First-principles data

Task: estimate the HSE06 hybrid DFT result for a complex of a phosphorus substitutional on silicon and a carbon vacancy defect in 3C-SiC (space group F-43m) (3C polytype, charge +2, spin 1/2, about C3v symmetry, nucleus: Si with 4 C at 1.87 to 1.91 Å, 3.03 Å from the atom with the most spin, mean of 3 alike).
Answer: Voronoi spin population of the atom 0.017 electrons, PAW-sphere s spin population of the atom 0.002 electrons, l = 1 component of the spin population in the atom's PAW sphere 0.008 electrons and atomic d spin population ρ_d (PAW sphere) 0.003 electrons

Task: estimate the PBEsol on HSE06 geometries result for a complex of a chlorine substitutional on oxygen and a niobium substitutional on zirconium in monoclinic ZrO2 (charge -1, spin 1/2, on the O site with 3 Zr at a mean 2.09 Å, about C1 symmetry, nucleus: Zr with 7 O at 2.11 to 2.31 Å, 3.02 Å from the atom with the most spin).
Answer: Voronoi spin population of the atom -0.004 electrons

Task: estimate the PBEsol on HSE06 geometries result for a complex of a substitutional selenium dopant and an interstitial nickel atom in c-Si (charge +1, spin 1/2, about Cs symmetry, nucleus: Si with 1 Ni at 2.31 Å, 3 Si at 2.34 to 2.36 Å and 1 Se at 2.68 Å, 4.21 Å from the atom with the most spin, mean of 2 alike) (remark: probably depends on the cell's size).
Answer: Voronoi spin population of the atom 0.062 electrons

Task: estimate the r2SCAN on HSE06 geometries result for a complex of an indium substitutional on hafnium and a tantalum substitutional on hafnium in monoclinic HfO2 (space group P2_1/c) (charge -1, spin 1/2, about C1 symmetry, nucleus: Hf with 7 O at 2.04 to 2.24 Å, 3.41 Å from the atom with the most spin).
Answer: Voronoi spin population of the atom 0.011 electrons

Task: estimate the HSE06 hybrid DFT result for a complex of an aluminum substitutional on hafnium and a scandium substitutional on hafnium in ordered Hf0.5Zr0.5O2 (space group Pc) (polar orthorhombic phase, Hf and Zr in alternate (001) planes, charge -1, spin 1/2, about C1 symmetry, nucleus: Hf with 7 O at 2.03 to 2.31 Å, 4.81 Å from the atom with the most spin) (remark: this charge is never the stable one).
Answer: Voronoi spin population of the atom 0.001 electrons

Q: What does HSE06 hybrid DFT give for a chlorine substitutional on oxygen in cubic Y2O3 (charge 0, spin 1/2, about C1 symmetry, nucleus: Y with 6 O at 2.23 to 2.37 Å, 3.54 Å from the atom with the most spin)?
A: The Voronoi spin population of the atom is 0.140 electrons, the PAW-sphere s spin population of the atom is 0.006 electrons, the l = 1 component of the spin population in the atom's PAW sphere is 0.023 electrons, the atomic d spin population ρ_d (PAW sphere) is 0.068 electrons and the f-projected spin magnetization within the atom's PAW sphere is 0.004 electrons.

Task: estimate the r2SCAN on HSE06 geometries result for interstitial Mn in diamond-cubic Ge (space group Fd-3m) (at the measured lattice, charge +1, spin 2, about C3v symmetry, nucleus: Ge with 4 Ge at 2.43 to 2.53 Å and 1 Mn at 2.88 Å, 2.88 Å from the atom with the most spin, mean of 3 alike).
Answer: Voronoi spin population of the atom -0.026 electrons